Calculated properties

compound  theory  remark  result  experiment
P6/mmm ScB2(11-20) on Cmc21 Y3GaO6(110)  r2SCAN+rVV10 with HSE06 band edges  this method failed a lab check: a barrier's change between two metals on one substrate  E_c − E_F at the interface 1.08 eV; E_F − E_v at the interface 4.36 eV  -
a-Al0.5La0.5O1.29N0.14–4H-SiC interface  r2SCAN with hybrid band edges  a learned potential made the glass; this method failed a lab check: barrier for electrons  conduction band offset (barrier for electrons) 0.627 eV  -
Ba2Nb5O9 (001) contact on CsS (101)  r2SCAN+rVV10 with HSE06 band edges  this method failed a lab check: a barrier's change between two metals on one substrate  E_c − E_F at the interface 0.935 eV; E_F − E_v at the interface 1.77 eV  -
iridium on a silicon (111) substrate  r2SCAN with HSE06 band edges  -  E_c − E_F at the interface 0.651 eV; E_F − E_v at the interface 0.468 eV  Ir on Si: Schottky barrier for electrons = 0.77 eV (300 K, n-type, highest reported value), Schottky barrier for holes = 0.25 eV ((001) face, laterally homogeneous, image-force corrected, I/V)